Simulation summary

crystal & symmetry & method & result \\
\hline
Nd-Ni-In compound Nd$_5$Ni$_6$In$_{11}$ & Cmmm & r2SCAN & crystal density 8.30 g/cm^3; energy above the convex hull of competing phases -4 meV/atom; total density of states (TDOS) at E$_F$ 0.36 per eV per atom \\
Ta-W compound Ta$_2$W$_5$ & R-3m & r2SCAN & crystal density 18.56 g/cm^3; energy above the convex hull of competing phases 3 meV/atom; atomisation energy per atom 8.06 eV/atom; total density of states (TDOS) at E$_F$ 0.35 per eV per atom \\